r²SCAN gives ScCo3O6 in C2/m, no. 12 a density of 5.33 g/cm³, an energy above competing phases of 37 meV/atom and a cohesive energy of 5.45 eV/atom. r²SCAN, from the optical spectrum gives WTaAs4 in Cm, no. 8 (wavelength: 633, thickness: 10) a plasma energy of the free electrons of 3.30 eV. HSE06 gives VBeKO4 in I-4, no. 82 a theoretical band gap of 5.07 eV. r²SCAN+rVV10 predicts that PtBa3Te2 in Immm, no. 71 has a net moment of 0.00 μB per atom. r²SCAN predicts that Li2Si in R-3m, no. 166 has a volume of 16.8 Å³ per atom. r²SCAN gives Pb3CaF8 in I4/mmm, no. 139 a density of 6.91 g/cm³ and a cohesive energy of 4.43 eV/atom. r²SCAN+rVV10 predicts that K2Na(BF4)3 in P212121 has a theoretical band gap of 8.64 eV. r²SCAN predicts that Y5Ca3As4 in P-3m1, no. 164 (no spin) has a volume of 31.3 Å³ per atom. a calculation of effective masses (r²SCAN on HSE06's structure, without spin-orbit coupling) gives calcium stannate in R-3, no. 148 a mean hole mass of 3.63 mₑ, a density-of-states mass of the electrons of 0.39 mₑ, an electron mass in the lightest direction of 0.37 mₑ, an electron mass in the heaviest direction of 0.46 mₑ, an electrons' distance to the next band at their edge of 3.47 eV and a density-of-states mass of the holes of 16.58 mₑ. r²SCAN, for one domain at 0 K gives NbLiK2O4 in Amm2, no. 38 a size of the longitudinal piezoelectric coefficient d along c of 26.6 pC/N. r²SCAN predicts that ScLiCs2F6 in Fm-3m, no. 225 has a density of 4.44 g/cm³, an energy above competing phases of 36 meV/atom and a cohesive energy of 4.78 eV/atom. r²SCAN predicts that BaCdSbH in P3m1 has a volume of 26.1 Å³ per atom. r²SCAN+rVV10 predicts that AgBaLiS2 in P3m1, no. 156 has a net moment of 0.00 μB per atom. r²SCAN gives In3CuPb2Se7 in Cm, no. 8 an electronic permittivity of 12.22, a lowest optical vibration of 22 cm⁻¹, a highest vibration at Γ, with the longitudinal shift of 215 cm⁻¹, a largest principal refractive index of 3.60 and a mean Born charge of In of 4.12 e. r²SCAN gives ScNbB4 in P6/mmm a phonon-limited resistivity at 300 K along the best direction in r2SCAN of 7.08 μΩ cm, a ratio of the highest to the lowest resistivity by direction in r2SCAN of 1.74, a phonon-limited resistivity at 77 K by Ziman's formula in r2SCAN of 0.37 μΩ cm, a rise of the phonon-limited resistivity with temperature at 300 K of 0.526 % per K, a Drude lifetime of the electrons at 300 K in r2SCAN of 30.2 fs and a plasma energy in r2SCAN of 4.43 eV. HSE06 predicts that K2GeBr2Cl2 in Pbam, no. 55 has a theoretical least direct gap of 3.92 eV. r²SCAN+rVV10 gives RhY3Si3 in C2/m, no. 12 a net moment of 0.00 μB per atom. r²SCAN gives PdLi3H3 in P4/mmm, no. 123 a volume of 9.2 Å³ per atom. r²SCAN, of the electrons alone, at long wavelengths predicts that sodium fluoroborate in I-42m, no. 121 has a refractive index of 1.328 and a birefringence of 0.007. In experiments on NaBF4 (ferruccite), the refractive index is 1.3012 (at 589 nm, orthorhombic). r²SCAN predicts that PtNdSiF in P4/nmm, no. 129 (remark: 4f levels left out) has a theoretical band gap of 0.00 eV. r²SCAN+rVV10 predicts that PbInSbSe3 in P3m1 has a density of 6.85 g/cm³, an energy above competing phases of 125 meV/atom, a cohesive energy of 3.20 eV/atom and a states at Fermi level of 0.01 per eV per atom. HSE06 gives Li2BeC2N4 in P42/mcm, no. 132 a theoretical least direct gap of 5.38 eV, a density of 1.52 g/cm³ and an energy above competing phases of 27 meV/atom. r²SCAN+rVV10 gives ZrNiAl in P-62m a spin polarisation of the current, negative for the minority spin of 0.0 %, a root-mean-square Fermi velocity of 3.96 10⁵ m/s, a lowest plasma frequency of any direction of 1.13 eV, a resistivity times mean free path of 24.6 10⁻¹⁶ Ω m², a resistivity times mean free path, along the best axis of 9.4 10⁻¹⁶ Ω m² and a resistivity times mean free path, along the worst axis of 130.6 10⁻¹⁶ Ω m². a calculation of effective masses (r²SCAN on HSE06+D3's structure, without spin-orbit coupling) gives PdIBr in Pmn21, no. 31 a hole mass in the lightest direction of 0.82 mₑ, a hole mass in the heaviest direction of 3.21 mₑ, a holes' distance to the next band at their edge of 0.75 eV, an electrons' least distance to the next band, among the states near their edge of 0.00 eV, a holes' least distance to the next band, among the states near their edge of 0.00 eV and a greatest mass of either carrier in any direction in r2SCAN of 6.58 mₑ. r²SCAN gives IrMg3H4 in C2/m, no. 12 an energy of formation of -0.30 eV per atom. r²SCAN gives cesium octahydrotriborate in Fmm2, no. 42 a density of 2.01 g/cm³ and a cohesive energy of 3.44 eV/atom. r²SCAN predicts that SnFeSe2 in Pmmn, no. 59 has a net moment of 0.00 μB per atom. r²SCAN gives BaNa4As2 in R-3m, no. 166 an electronic permittivity by r2SCAN of 7.53. r²SCAN gives TlHgNa4Sb in R3m, no. 160 a volume of 27.9 Å³ per atom. DD-r²SCANH with spin-orbit coupling predicts that LuAgSe2 in R3m has a theoretical band gap of 2.27 eV. r²SCAN gives Li2MgIr in P-43m a net moment of 0.00 μB per atom. r²SCAN+rVV10, with polar phonons by Feynman's polaron predicts that Ba3SbBr3 in Pm-3m, no. 221 has a mass of the electrons' large polaron of 0.765 mₑ and a mass of the holes' large polaron of 0.547 mₑ.